DFT results

crystal	system	functional	remark	adsorption energy before reaction, E(adsorbed) − E(separated) [eV]	reaction energy from separated reactants to separated products [eV]	reaction energy excluding product desorption (separated reactants to adsorbed products) [eV]	E_des (product) [eV]
H-terminated Ge(100)-(2×1) with one H per dimer atom	reaction Ge-H* + AlMe2(OiPr) → Ge-AlMe(OiPr)* + CH4 (ligand exchange on a hydrogen-ended surface), lateral cell area of 1.28 nm²	r²SCAN+rVV10	not checked against measurements	-0.62	-1.02	-1.24	0.22
H-covered Si(111)	reaction GeH4(g) + H* → GeH3* + H2(g) (exchange with a surface group; the molecule's Ge atom gives one of its own H atoms to the leaving group, and takes the surface's) at a surface Si atom, 1.15 nm² cell	RPBE//r²SCAN+rVV10	not checked against measurements	0.09	-0.06	-0.06	0.00